r²SCAN gives Ce4S12Si3 [R3c] a density ρ of 3.97 g/cm^3, an energy relative to competing phases of 13 meV atom⁻¹ and a cohesive energy of the solid of 5.11 eV/atom. Experimentally, Ce4S12Si3 (R3c) has a density of 4.028 g/cm³ (trigonal, X-ray density).
r²SCAN predicts that Ga7Rb [R-3m] has a rigidity modulus of 22 GPa and a modulus of elasticity in tension of 58 GPa.
HSE predicts that zinc thiogallate [P-42m] has a theoretical smallest direct band-gap energy Eg,dir of 3.24 eV.
r2SCAN+rVV10 predicts that the (10-12) surface of Y4SnN3 [P63/mmc] has an electron work function of 2.97 eV.